DFT results

AlN(11-20) [P6_3mc] on top of GaP(110) [F-43m] by r²SCAN+rVV10 with HSE06 band edges -> valence offset (film less substrate) -2.22 eV, conduction offset (film less substrate) 1.21 eV
MgTe2(100) [Pa-3] on top of CaTe(100) [Fm-3m] by r²SCAN+rVV10 with HSE06 band edges -> valence offset (film less substrate) -0.344 eV, conduction offset (film less substrate) -0.626 eV